Within PBEsol, the band of the C-H stretch of CH bonded to two C and Hf (5 modes per cell) at the reacting site after the step O-H* + HfCp(NMe2)3 → O-Hf(C5H5)(NMe2)2* + HNMe2 on α-cristobalite SiO2(101) with 4.9 single silanols per nm² (1.6 nm² cell) (remark: such values missed their lab check in r2SCAN+rVV10; the product may have lower forms) is found to have an intensity-weighted mean harmonic frequency of 3146 cm-1. A Zn atom (bonded to 4 O; 3.47 Å from the defect) at an O vacancy holding one H (charge -1; as H on metal; the missing O was bonded to 2 In and 1 Zn; nearest metals In at 1.9 Å, In at 2.0 Å, In at 2.6 Å, Ga at 3.2 Å and Ga at 3.3 Å) in amorphous InGaZnO4 cooled from the melt at 270 K/ps was studied in LAK on r²SCAN geometries (remark: such values missed their lab check; a learned potential made the glass; metals trap two of the electrons, and in HSE06 such forms are almost never as stable as charge +1; includes a lasting rearrangement of the glass), where its zinc-67 quadrupolar coupling C_Q equals 25.6 MHz.